{"compound": "TiFe2Ge", "space_group": "Fm-3m", "system": "in the unit cell of HfFe2Ge", "method": "DFT (PBEsol)", "remark": "doubtful: the gap is so narrow that the bands may be crossed or inverted", "calculated smallest direct gap [eV]": 0.080}
{"compound": "GaSc2N3", "space_group": "Cmcm", "method": "BEEF-vdW", "calculated smallest direct gap [eV]": 1.473}
{"compound": "Sr2Ge3S8", "space_group": "C2/m", "method": "B3LYP", "calculated smallest direct gap [eV]": 1.874}
{"compound": "BaSrSn2H12", "space_group": "R-3m", "method": "hybrid DFT (HSE06)", "calculated smallest direct gap [eV]": 3.298}